{"compound": "Sb on Zr's site in amorphous ZrB2", "system": "mean over sites", "method": "RPBE on r²SCAN geometries", "remark": "not checked against measurements; a learned potential made the glass; some hops differ from the host atom's; sites were chosen for an easy hop of the host's atom", "binding energy to a neighbouring Zr vacancy (positive if they attract) [eV]": 0.42, "activation energy of the vacancy hop relative to Zr's own (barrier difference less binding) [eV]": -0.92}
{"compound": "Zr-site Li in amorphous Cu₅₀Zr₅₀", "system": "mean over sites", "method": "RPBE on r²SCAN geometries", "remark": "not checked against measurements; a learned potential made the glass; only 1 site gave a value; sites were chosen for an easy hop of the host's atom", "binding energy to a neighbouring Zr vacancy (positive if they attract) [eV]": -0.01, "barrier to hop into a neighbouring Zr vacancy [eV]": 0.24}